* SrMnSi$_2$ (I4/mmm, No. 139), at 2 GPa: GGA-PBE net spin moment 0.51 μ_B/atom